With AMSET without the carriers' screening of phonons (r²SCAN's bands fitted to HSE06's, with spin-orbit coupling), we obtain for Zn2PN3 in Cmc21 a μ_n at 900 K from AMSET of 23 cm2/V·s, an AMSET-calculated power factor (PF) at 900 K, maximised over electron concentration of 3.9 μW/(cm K²), a Seebeck coefficient calculated with AMSET at 900 K and an electron concentration of 10¹⁹ cm⁻³ of -280 μV K⁻¹, a maximum figure of merit zT under electron doping at 900 K using an assumed lattice thermal conductivity of 0.27, an electron mobility μ_e at 900 K along the second-highest-mobility axis (AMSET) of 25 cm2/V·s and a polar optical phonon scattering rate of electrons in the pure crystal at 900 K of 194.6 per ps. Calculations on Sc₂Si₂Zn in C2/m with r2SCAN yield a ρ of 4.10 g/cm³, an energy above the convex hull of competing phases of 40 meV atom⁻¹, a cohesive energy of 4.43 eV/atom and a N(E_F) of 0.50 per eV per atom. With r²SCAN+U, we obtain for the (101̄4) surface plane of kutnohorite C₂CaMnO₆ a specific surface energy of 0.51 J/m². Calculations on KGdMo2O8 in P-1 with r²SCAN+U yield a modulus of rigidity (G) of 28 GPa and an E of 70 GPa.